Calculations on NiCu6Zn12 in R-3 with r2SCAN yield a V/N of 13.0 Å^3/atom.
Calculations on Cs3RbTl2F6 in C2/m with r2SCAN yield a V/N of 24.4 Å^3/atom.
Calculations on RbGd(NH2)4 in C2/c with r2SCAN yield a V/N of 11.9 Å^3/atom.
With r2SCAN, we obtain for Y4GeAs2 in I-42d a V/N of 24.1 Å^3/atom.